Simulation summary

Formula  Case  Method  Remark  Stable charge with the Fermi level at the VBM of 4H-SiC [e]  Stable charge with the Fermi level at the CBM of 4H-SiC [e]
Si vacancy near the interface of SiO₂ on the (112̄0) face of 4H-SiC  3.8 Å into the 4H-SiC from interface 1, at a site bonded to 4 C  HISS  one site in one model; shallow levels aren't counted; the defect moves or rebonds away from this site  2  -3